DFT results

* Zr8B6N4Te (P-6m2): r2SCAN density ρ 6.98 g cm⁻³, decomposition energy (negative if stable) 77 meV atom⁻¹, atomization energy per atom 6.84 eV atom⁻¹, total density of states (TDOS) at E_F 0.13 per eV per atom
* Cs2SrSb4O12 (#148): r2SCAN+rVV10 shear modulus μ 31 GPa, tensile modulus 78 GPa
* Cu7Al (Fm-3m): r2SCAN density ρ 8.32 g cm⁻³, decomposition energy (negative if stable) 9 meV atom⁻¹, atomization energy per atom 3.95 eV atom⁻¹, total density of states (TDOS) at E_F 0.25 per eV per atom
* MoBe2 (#139): r2SCAN theoretical electronic band gap 0.00 eV
* Li4CuGaSe4 (#11): r2SCAN shear modulus μ 19 GPa, tensile modulus 48 GPa
* Sc3Ni8Pt (R3m): r2SCAN (remark: the magnetic order is undecided) magnetic moment per atom 0.14 μB/atom
* rhombohedral LaAlO3 (#167), Li interstitial (Li_i): the study of a defect (r2SCAN, against HSE06's band edges, with one trapped carrier's self-interaction removed) defect formation energy at mid-gap under the most favorable growth conditions 1.61 eV, interstitial incorporation energy of lithium from its elemental phase, with the Fermi level at the centre of the band gap 1.41 eV
* LaCo2Al9 (112) surface (#141), no spin: r2SCAN γ_surf 1.23 J m-2